First-principles data

Within rev-vdW-DF2, RhCp(CO) adsorbed on Rh(211) (remark: some starts fell apart, so it may be short-lived) is found to have a minimum Rh(ads)-Rh(surf) bond distance of 2.56 angstrom, a smallest bond length between C of the adsorbate and Rh of the surface of 2.01 angstrom, a maximum Rh–C bond distance in the adsorbate of 2.13 angstrom, a length of the longest C-C bond within the adsorbed species of 1.48 angstrom and an internal C-O bond length of the adsorbate of 1.18 angstrom.